We ran r2SCAN on AgZnGaTe3 (space group Cm) and found that its E_form of the lowest-energy stoichiometric antisite pair is 0.17 eV.

When YAl2N3 (space group Cmc21) (carriers: electrons, level: amset, length: 16, thickness: 5, oxide: 1, gates: 2, supply: 0.7, off: -8) is calculated with r2SCAN, the SS (nFET) is 73 mV per decade, the DIBL of the nFET is 74 mV/V, the electron mobility along the channel is 112 cm2/V·s and the polar optical phonon scattering rate of channel electrons is 28.2 per ps.

When LaAuGe(10-12) surface (space group P63mc) is calculated with r2SCAN (remark: on the first side of (10−12), N next to La, H to Ge and La), the r2SCAN activation energy for dissociation of adsorbed NH3 is 1.04 eV, the ΔE‡_diss from NH3(g) (r²SCAN) is 0.10 eV, the DFT-r2SCAN energy of side-by-side NH3 dissociation products is -1.31 eV and the r2SCAN transition-state energy for NH3 dissociation is 0.1 eV.

We ran r2SCAN+rVV10 on RuNbO4(110) surface (space group I41md) and found that its work function Φ is 6.24 eV.

We ran r2SCAN on Sr2Au6Ga3 (space group R-3c) and found that its E_f is -0.60 eV atom⁻¹.

We ran r2SCAN on Ba4Ca3 (space group I4/mmm) and found that its net magnetization is 0.00 Bohr magnetons per atom.

We ran r2SCAN+rVV10, against HSE06's band edges on Zr(Sb) in SbS2 (space group C2/m) and found that its donor ionisation energy (EC − ED) is 0.92 eV, its acceptor level above the VBM is 0.80 eV and its ionization energy of the deepest defect level, measured from the nearer band edge is 0.80 eV.

We ran r2SCAN+rVV10 on ZnBe2S3 (space group Cc) and found that its surface area fraction of the dominant form on the equilibrium crystal shape is 33 % and its particle sphericity from the Wulff construction is 0.90.

When Mg15Zn8SnSe16S8 (space group P1) is calculated with r2SCANh, the calculated band gap with SOC is 2.29 eV, the theoretical density is 3.62 g/cm3 and the formation energy ΔEcp relative to the most competing phases is 54 meV/atom.

When Mg6Se5S (space group C2/m) is calculated with a fit to the RPA's screening (on r2SCAN's bands), the screening parameter is 1.24 Å⁻¹.

When LaZrN2 (space group R-3m) is calculated with r2SCAN+rVV10, the E_f is -1.84 eV atom⁻¹.

When CaFe2O4 (space group Cmcm) is calculated with r2SCAN+U, the net magnetization is 0.00 Bohr magnetons per atom.

We ran r2SCAN+rVV10 on VS5 (space group C2/c) and found that its E_f is -0.47 eV atom⁻¹.

Experiment gives CaV2O6 (C2/m) a formation enthalpy of -2330 kJ/mol (298 K). We ran r2SCAN on CaV2O6 (space group C2/m) and found that its E_f is -2.82 eV atom⁻¹.

We ran r2SCAN on RhZn(210) surface (space group Pm-3m) and found that its work function Φ is 4.52 eV.

We ran HSE06 on Bi2Si2O7 (space group C2/m) and found that its calculated bandgap energy is 3.49 eV.